When C on Ga's site with added H near the interface of Al2O3 on cation-terminated In0.5Ga0.5As(001) (2.9 Å below interface 1 on the In0.5Ga0.5As side, top Al2O3/cation-terminated In0.5Ga0.5As(001) interface) is calculated with HSE06 (remark: one site in one model; includes a wider rearrangement of the stack; the defect moves or rebonds away from this site; not checked against measurements), the binding energy (positive if bound) relative to interstitial H 7.3 Å into the In0.5Ga0.5As (Fermi level at the VBM of In0.5Ga0.5As) is 1.70 eV, the binding energy (positive if bound) relative to interstitial H 7.3 Å into the In0.5Ga0.5As (Fermi level at mid-gap of In0.5Ga0.5As) is 1.94 eV and the binding energy (positive if bound) relative to interstitial H 7.3 Å into the In0.5Ga0.5As (Fermi level at the CBM of In0.5Ga0.5As) is 2.46 eV.